DFT results

Calculations on VP₂ (space group P6/mmm, #191) with HSE yield a volume per atom of 12.7 Å³/atom. With MACE-MPA-0 (machine-learned potential), we obtain for Sr2Ir2AlSi (space group P4mm) a volume per atom of 24.2 Å³/atom. Calculations on HfZrCGe (space group P-6m2) with optB88-vdW yield a volume per atom of 16.4 Å³/atom. Calculations on In₅GaAs₂Sb₄ (space group C2, #5) with HSE yield a volume per atom of 31.7 Å³/atom. Calculations on Ni₃Al (space group Fm3̄m, #225) with GGA-PBEsol yield a volume per atom of 11.0 Å³/atom. Calculations on AgPdIn₂Bi₂ (space group F222, #22) with HSE yield a volume per atom of 23.6 Å³/atom. With GGA-PBEsol, we obtain for TaZr₂TiN₂ (space group Amm2, #38) a volume per atom of 14.1 Å³/atom. With PET-MAD-S 1.6 (machine-learned potential), we obtain for CsNaMg₂AsP (space group Imm2, #44) a volume per atom of 27.9 Å³/atom.